First-principles data

1. bare Mo(110), Cl atom (bonded to 3 Mo of the surface) of reacted WOCl4 (split into Cl3OW (on Mo) and Cl (on Mo)), coverage 0.89 per nm²: PBEsol ΔSCF on r2SCAN+rVV10 geometries (remark: not checked against measurements; other products may be lower) core-level Cl 2p3/2 binding-energy shift (relative to Cl bonded to W in gaseous WOCl4, after adding the adsorbate-free surface's work function) -1.84 eV
2. OCH3-terminated α-cristobalite SiO2(101) (4.9 OCH3/nm²), Cl atom (in CH3AlCl; bonded to Al) of reacted AlMe2Cl (split into CH3AlCl (on O) and C2H6 (with CH3 from the slab, with no bond to the surface)), adsorbed at an areal density of 0.61/nm²: PBEsol ΔSCF on r2SCAN+rVV10 geometries (remark: not checked against measurements; other products may be lower) core-level Cl 2p3/2 binding-energy shift (relative to Cl bonded to Al in gaseous AlMe2Cl) -2.03 eV
3. p(2×2) asymmetric-dimer reconstruction of clean Si(100), Cl atom (in ClMoO2; bonded to Mo) of reacted MoO2Cl2 (split into ClMoO2 (on Si) and Cl (on Si)), adsorbed at an areal density of 0.85/nm²: HSE06 ΔSCF on r2SCAN+rVV10 geometries (remark: not checked against measurements; other products may be lower) core-level Cl 2p3/2 binding-energy shift (relative to Cl bonded to Mo in gaseous MoO2Cl2) -2.72 eV
4. 4H-SiC(0001), with one H on each top Si atom, Cl atom (in ClF, which has no bond to the surface; bonded to F) of reacted ClF3 (split into ClF (with no bond to the surface) and 2 × F (on Si)), coverage 1.02 per nm²: r2SCAN ΔSCF on r2SCAN+rVV10 geometries (remark: not checked against measurements; other products may be lower; less sure, as electrons probably drifted into a level that the hole pulls down; a charge-transfer final state, so the main line may lie higher) core-level Cl 2p3/2 binding-energy shift (relative to Cl bonded to 3 F in gaseous ClF3) -7.85 eV, final-state (screening) part of the Cl 2p3/2 shift (relative to Cl bonded to 3 F in gaseous ClF3) -2.62 eV